DFT results

zinc-blende GaP [F-43m] by perturbation theory (r²SCAN) -> optical dielectric constant (AMSET input) 9.4